Computed values

| compound | case | functional | remark | result |
|---|---|---|---|---|
| interstitial H in amorphous Sn-Zn-O with an Sn/Zn atomic ratio of 1/1 | average over samples | r2SCAN + transition-state theory | a learned potential made the glass; the activation energy is too high, to judge by measurements on In-Ga-Zn oxides | activation energy of the defect's diffusivity (charge +1, 100 to 400 °C) 1.12 eV |
| interstitial H in amorphous Ga-Zn-O with an Ga/Zn atomic ratio of 1/5 | sample #2, 150 atoms | HSE06 + transition-state theory with r2SCAN prefactors | a learned potential made the glass; the activation energy is too high, to judge by measurements | activation energy of the defect's diffusivity (charge +1, 100 to 400 °C) 1.59 eV; log10 of the diffusivity's Arrhenius prefactor in cm²/s (charge +1, 100 to 400 °C) -0.7 |
| interstitial H in amorphous In-W-O with an In/W atomic ratio of 14/1 | sample #4, 156 atoms | r2SCAN + transition-state theory | a learned potential made the glass; the activation energy is too high, to judge by measurements on In-Ga-Zn oxides | activation energy of the defect's diffusivity (charge +1, 100 to 400 °C) 1.06 eV; log10 of the diffusivity's Arrhenius prefactor in cm²/s (charge +1, 100 to 400 °C) -2.6 |
| vacant O site in amorphous Ga–Zn oxide (Ga:Zn = 5:1) | sample #5, 174 atoms | DD-PBE0 + transition-state theory with r2SCAN prefactors | a learned potential made the glass; not checked against measurements; corrected for the glass's own relaxation | activation energy of the defect's diffusivity (charge +2, 100 to 400 °C) 1.34 eV; log10 of the diffusivity's Arrhenius prefactor in cm²/s (charge +2, 100 to 400 °C) -2.2 |